Calculations on CeH2CP2O6 (C2/m) with r2SCAN+U yield an average phonon frequency of the Ce atoms of 152 cm-1, an average phonon frequency of the H atoms of 1623 cm-1, an average phonon frequency of the C atoms of 775 cm-1, an average phonon frequency of the P atoms of 598 cm-1 and an average phonon frequency of the O atoms of 481 cm-1. With r2SCAN+rVV10, we obtain for Fe4TeSe3 (Amm2) a mean phonon frequency of 165 cm-1, a TD derived from the average phonon frequency of 317 K, a largest gap in the vibrational density of states (VDOS) of 0 cm-1, a zero-point energy of 30.7 meV/atom and a specific isochoric heat capacity cv at T = 298 K of 0.319 J/(g K). With r2SCAN+U, we obtain for Mn6OF11 (C2) an average phonon frequency of the Mn atoms of 210 cm-1, an average phonon frequency of the O atoms of 329 cm-1 and an average phonon frequency of the F atoms of 257 cm-1. With DFT-r2SCAN, we obtain for La3Si2O8Cl (C2/c) an average phonon frequency of the La atoms of 130 cm-1, an average phonon frequency of the Si atoms of 595 cm-1, an average phonon frequency of the O atoms of 456 cm-1 and an average phonon frequency of the Cl atoms of 149 cm-1. With DFT-r2SCAN, we obtain for 1:2 ordered perovskite Ba3ZnTa2O9 an average phonon frequency of the Ba atoms of 110 cm-1, an average phonon frequency of the Zn atoms of 157 cm-1, an average phonon frequency of the Ta atoms of 183 cm-1 and an average phonon frequency of the O atoms of 399 cm-1. With r2SCAN+rVV10, we obtain for AgCrP2Se6 (C2) an average phonon frequency of the Ag atoms of 56 cm-1, an average phonon frequency of the Cr atoms of 213 cm-1, an average phonon frequency of the P atoms of 373 cm-1 and an average phonon frequency of the Se atoms of 142 cm-1. Calculations on In7RhGeO8 (F-43m) with DFT-r2SCAN yield an average phonon frequency of the In atoms of 141 cm-1, an average phonon frequency of the Rh atoms of 223 cm-1, an average phonon frequency of the Ge atoms of 286 cm-1 and an average phonon frequency of the O atoms of 406 cm-1. Calculations on BiO(NO3) (Pcca) with r2SCAN+rVV10 yield an average phonon frequency of the Bi atoms of 100 cm-1, an average phonon frequency of the N atoms of 916 cm-1 and an average phonon frequency of the O atoms of 440 cm-1. Calculations on SrGaGe (P63/mmc) with DFT-r2SCAN yield an average phonon frequency of the Sr atoms of 111 cm-1, an average phonon frequency of the Ga atoms of 139 cm-1 and an average phonon frequency of the Ge atoms of 145 cm-1. With DFT-r2SCAN, we obtain for Pr2Ta2O7Cl2 (C2/m) an average phonon frequency of the Pr atoms of 142 cm-1, an average phonon frequency of the Ta atoms of 185 cm-1, an average phonon frequency of the O atoms of 435 cm-1 and an average phonon frequency of the Cl atoms of 194 cm-1. Calculations on Co2(OH)3Cl (C2/m) with r2SCAN+U yield an average phonon frequency of the Co atoms of 192 cm-1, an average phonon frequency of the O atoms of 436 cm-1, an average phonon frequency of the H atoms of 1669 cm-1 and an average phonon frequency of the Cl atoms of 160 cm-1. With r2SCAN+rVV10, we obtain for In4SbAs3 (P-43m) an average phonon frequency of the In atoms of 118 cm-1, an average phonon frequency of the Sb atoms of 131 cm-1 and an average phonon frequency of the As atoms of 167 cm-1. With r2SCAN+rVV10, we obtain for MgTe (P63/m) an average phonon frequency of the Mg atoms of 224 cm-1 and an average phonon frequency of the Te atoms of 88 cm-1. With r2SCAN+rVV10, we obtain for Mg2Ga2Se4S (P-3m1) an average phonon frequency of the Mg atoms of 227 cm-1, an average phonon frequency of the Ga atoms of 177 cm-1, an average phonon frequency of the Se atoms of 150 cm-1 and an average phonon frequency of the S atoms of 203 cm-1. Calculations on BaCaZnBi2 (Cmc21) with r2SCAN+rVV10 yield a mean phonon frequency of 100 cm-1, a TD derived from the average phonon frequency of 192 K, a largest gap in the vibrational density of states (VDOS) of 0 cm-1, a zero-point energy of 18.6 meV/atom and a specific isochoric heat capacity cv at T = 298 K of 0.184 J/(g K). With DFT-r2SCAN, we obtain for Hg2Sb2O7 (Fd-3m) an average phonon frequency of the Hg atoms of 87 cm-1, an average phonon frequency of the Sb atoms of 243 cm-1 and an average phonon frequency of the O atoms of 435 cm-1. Calculations on LiTiO(AsO4) (Pnma) with DFT-r2SCAN yield an average phonon frequency of the Li atoms of 301 cm-1, an average phonon frequency of the Ti atoms of 337 cm-1, an average phonon frequency of the As atoms of 338 cm-1 and an average phonon frequency of the O atoms of 460 cm-1. With r2SCAN+U, we obtain for Zn2FeRh3O8 (R-3m) an average phonon frequency of the Zn atoms of 182 cm-1, an average phonon frequency of the Fe atoms of 226 cm-1, an average phonon frequency of the Rh atoms of 259 cm-1 and an average phonon frequency of the O atoms of 486 cm-1. With DFT-r2SCAN, we obtain for Ca3RuO6 (P21/c) an average phonon frequency of the Ca atoms of 210 cm-1, an average phonon frequency of the Ru atoms of 265 cm-1 and an average phonon frequency of the O atoms of 388 cm-1. With DFT-r2SCAN, we obtain for chalcopyrite-type BeSiP2 an average phonon frequency of the Be atoms of 511 cm-1, an average phonon frequency of the Si atoms of 369 cm-1 and an average phonon frequency of the P atoms of 324 cm-1. Calculations on NiSiF6 (R-3) with r2SCAN+U yield an average phonon frequency of the Ni atoms of 230 cm-1, an average phonon frequency of the Si atoms of 566 cm-1 and an average phonon frequency of the F atoms of 375 cm-1. Calculations on K2ReH9 (P-62m) with DFT-r2SCAN yield an average phonon frequency of the K atoms of 107 cm-1, an average phonon frequency of the Re atoms of 118 cm-1 and an average phonon frequency of the H atoms of 1158 cm-1. Calculations on Cd2Sn2AsP3 (C2) with r2SCAN+rVV10 yield an average phonon frequency of the Cd atoms of 99 cm-1, an average phonon frequency of the Sn atoms of 135 cm-1, an average phonon frequency of the As atoms of 173 cm-1 and an average phonon frequency of the P atoms of 284 cm-1. With DFT-r2SCAN, we obtain for Ba2LaNbO6 (R-3) an average phonon frequency of the Ba atoms of 89 cm-1, an average phonon frequency of the La atoms of 144 cm-1, an average phonon frequency of the Nb atoms of 241 cm-1 and an average phonon frequency of the O atoms of 335 cm-1. Calculations on CaMg5Bi4 (P-3m1) with r2SCAN+rVV10 yield an average phonon frequency of the Ca atoms of 142 cm-1, an average phonon frequency of the Mg atoms of 192 cm-1 and an average phonon frequency of the Bi atoms of 71 cm-1. Calculations on Mo2N (P63/mmc) with DFT-r2SCAN yield an average phonon frequency of the Mo atoms of 207 cm-1 and an average phonon frequency of the N atoms of 499 cm-1. Calculations on YWN3 (R3c) with DFT-r2SCAN yield an average phonon frequency of the Y atoms of 156 cm-1, an average phonon frequency of the W atoms of 178 cm-1 and an average phonon frequency of the N atoms of 514 cm-1. With DFT-r2SCAN, we obtain for scheelite-type DyVO4 an average phonon frequency of the Dy atoms of 130 cm-1, an average phonon frequency of the V atoms of 408 cm-1 and an average phonon frequency of the O atoms of 445 cm-1. Calculations on BaCu2F8 (C2) with DFT-r2SCAN yield an average phonon frequency of the Ba atoms of 86 cm-1, an average phonon frequency of the Cu atoms of 291 cm-1 and an average phonon frequency of the F atoms of 295 cm-1. Calculations on Ga2ZrI6 (R-3) with r2SCAN+rVV10 yield an average phonon frequency of the Ga atoms of 77 cm-1, an average phonon frequency of the Zr atoms of 149 cm-1 and an average phonon frequency of the I atoms of 76 cm-1. With DFT-r2SCAN, we obtain for huntite-type ErAl3(BO3)4 an average phonon frequency of the Er atoms of 121 cm-1, an average phonon frequency of the Al atoms of 424 cm-1, an average phonon frequency of the B atoms of 920 cm-1 and an average phonon frequency of the O atoms of 555 cm-1. With r2SCAN+U, we obtain for Sr2CrO4Cl (Pbcm) an average phonon frequency of the Sr atoms of 132 cm-1, an average phonon frequency of the Cr atoms of 397 cm-1, an average phonon frequency of the Cl atoms of 138 cm-1 and an average phonon frequency of the O atoms of 420 cm-1.